Computed values

transition-state theory on RPBE//r²SCAN+rVV10 gives the reaction H2O(g) → OH* + H* (dissociative adsorption) at the two atoms of the upper terrace's last dimer (bare Si and bare Si) on clean vicinal Si(001)-2×1 with rebonded SB steps (4.73 nm² cell) (remark: r2SCAN+rVV10 missed its lab check on barriers; the steps were kept buckled, though a level form with spins is lower in some methods) a log10 of the rate constant of crossing the barrier in s⁻¹ (from the adsorbed state, 1000 °C) of 11.4.
transition-state theory on r²SCAN+rVV10 gives the reaction O-H* + MoCl5 → O-MoCl4* + HCl (first ligand exchange) on α-cristobalite SiO2(101) terminated by 4.9 non-geminal single silanol groups per nm² (1.63 nm² cell) (remark: this method missed its lab check on barriers) a log10 of the rate constant of crossing the barrier in s⁻¹ (from the adsorbed state, 300 °C) of 7.6 and a log10 of the rate constant of crossing the barrier in s⁻¹ (from the adsorbed state, 400 °C) of 8.2.
transition-state theory on rev-vdW-DF2//r²SCAN+rVV10 gives the reaction N-H* + Ru(EtCp)2 → N-Ru(EtCp)* + EtCpH (first ligand exchange) on β-Si3N4(0001) with 6.0 surface NH2 and 6.0 surface NH species per square nanometre (1.50 nm² cell) (remark: r2SCAN+rVV10 missed its lab check on barriers) a log10 of the rate constant of crossing the barrier in s⁻¹ (from the adsorbed state, 100 °C) of -24.3, a log10 of the rate constant of crossing the barrier in s⁻¹ (from the adsorbed state, 200 °C) of -16.5, a log10 of the rate constant of crossing the barrier in s⁻¹ (from the adsorbed state, 300 °C) of -11.4 and a log10 of the rate constant of crossing the barrier in s⁻¹ (from the adsorbed state, 400 °C) of -7.9.
transition-state theory on RPBE//r²SCAN+rVV10 gives the etch step (*Ge)2(*SiH)GeF + HF(g) + H2O(g) → (*Ge)2GeF2 + *SiH2 + H2O(g) (HF breaking the Ge-Si dimer bond, with H2O as the proton's relay) on Si0.5Ge0.5(100)-(2×1), with one H on each dimer atom (1.22 nm² cell) (remark: r2SCAN+rVV10 missed its lab check on barriers; one random arrangement of the alloy) a log10 of the rate constant of crossing the barrier in s⁻¹ (from the adsorbed state, 25 °C) of -16.6, a log10 of the rate constant of crossing the barrier in s⁻¹ (from the adsorbed state, 250 °C) of -4.5 and a log10 of the rate constant of crossing the barrier in s⁻¹ (from the adsorbed state, 600 °C) of 2.0.
transition-state theory on ωB97M-V//r²SCAN+rVV10 predicts that the reaction O-H* + SiH3(NiPr2) → O-SiH3* + HNiPr2 (first ligand exchange) on hydroxylated α-Al2O3(0001), with 15.3 bridging OH per nm² (1.37 nm² cell) (remark: r2SCAN+rVV10 missed its lab check on barriers) has a log10 of the rate constant of crossing the barrier in s⁻¹ (from the adsorbed state, 100 °C) of -2.3, a log10 of the rate constant of crossing the barrier in s⁻¹ (from the adsorbed state, 200 °C) of 0.7, a log10 of the rate constant of crossing the barrier in s⁻¹ (from the adsorbed state, 300 °C) of 2.7 and a log10 of the rate constant of crossing the barrier in s⁻¹ (from the adsorbed state, 400 °C) of 4.0.
transition-state theory on HSE06-D3(BJ)//r²SCAN+rVV10 gives the reaction H* + H* → H2(g) (recombinative desorption) at two top atoms that surface each other across a trough (Ga-H and N-H) on otherwise unpassivated GaN(10-10) surface (1.32 nm² cell) (remark: r2SCAN+rVV10 missed its lab check on barriers) a log10 of the rate constant of crossing the barrier in s⁻¹ (700 °C) of 5.9, a log10 of the rate constant of crossing the barrier in s⁻¹ (900 °C) of 7.1 and a log10 of the rate constant of crossing the barrier in s⁻¹ (1100 °C) of 8.0.
transition-state theory on ωB97M-V//r²SCAN+rVV10 predicts that the reaction ZrCl4 → ZrCl3* + Cl* (dissociative adsorption) on monoclinic-phase HfO2(-111) with no adsorbates (1.31 nm² cell) (remark: r2SCAN+rVV10 missed its lab check on barriers) has a log10 of the rate constant of crossing the barrier in s⁻¹ (from the adsorbed state, 100 °C) of 6.5, a log10 of the rate constant of crossing the barrier in s⁻¹ (from the adsorbed state, 200 °C) of 7.8, a log10 of the rate constant of crossing the barrier in s⁻¹ (from the adsorbed state, 300 °C) of 8.7 and a log10 of the rate constant of crossing the barrier in s⁻¹ (from the adsorbed state, 400 °C) of 9.3.
transition-state theory on HSE06-D3(BJ)//r²SCAN+rVV10 predicts that the reaction PH2* → PH* + H* (decomposition of an adsorbed fragment; the group's H moves to a surface Si atom that is three or more bonds from its site, and its P atom bonds to a surface Si atom that is two bonds from its site) at the two atoms of one dimer (Si-PH2 and Si-H) on otherwise clean Si(001)-2×1, with one C atom just under the site (2.36 nm² cell) (remark: r2SCAN+rVV10 missed its lab check on barriers) has a log10 of the rate constant of crossing the barrier in s⁻¹ (from an intermediate, 400 °C) of 7.0, a log10 of the rate constant of crossing the barrier in s⁻¹ (from an intermediate, 600 °C) of 8.4, a log10 of the rate constant of crossing the barrier in s⁻¹ (from an intermediate, 800 °C) of 9.2 and a log10 of the rate constant of crossing the barrier in s⁻¹ (from an intermediate, 1000 °C) of 9.8.